Task: estimate the r2SCAN shifted to the HSE06 gap result for triclinic SrLa7Cu3ZnO16 (space group P1).
Answer: refractive index at 589 nm (at 13° from a) 1.42, refractive index at 589 nm (at 40° from c) 1.91 and refractive index at 589 nm (at 21° from b) 2.35

Task: estimate the r2SCAN+rVV10 result for trigonal CsRbNaBi (space group P-3m1).
Answer: formation energy -0.5 eV per atom

Q: What does r2SCAN give for monoclinic C14H14CdN4S2 (space group P21/c)?
A: The r2SCAN gap without the coupling is 3.64 eV.

Q: What does r2SCAN give for HfTiPd2Sn2 (space group Pm)?
A: The elastic constant (C44) is 67.3 GPa, the elastic constant (C55) is 67.7 GPa, the elastic constant (C66) is 45.8 GPa, the elastic constant (C15) is 0.1 GPa, the elastic constant (C25) is 0.0 GPa and the elastic constant (C35) is -0.1 GPa.